## Ba2Sr2Au3 [I2_13]
r2SCAN meta-GGA results
Fermi-level DOS projected onto Ba 5d orbitals (per eV per Ba atom): 0.85
Fermi-level DOS projected onto Sr 4d orbitals (per eV per Sr atom): 0.52
Fermi-level DOS projected onto Au 5d orbitals (per eV per Au atom): 0.034

## Ag2Au3Ge [Cmmm]
r2SCAN meta-GGA results
average interband ε₂ between 800 and 2500 nm: 39

## KInNbCl6 [P-31c]
r2SCAN+rVV10 results
energy above the ground-state hull: 106 meV atom⁻¹
cohesive energy per atom: 3.64 eV/atom
density: 2.84 g/cm3

## Ra2Mn2OSe2F2 [I4/mmm]
r2SCAN meta-GGA results
average Bader charge of Ra: 1.62 e
average Bader charge of Mn: 1.28 e
average Bader charge of O: -1.42 e
average Bader charge of Se: -1.32 e
average Bader charge of F: -0.87 e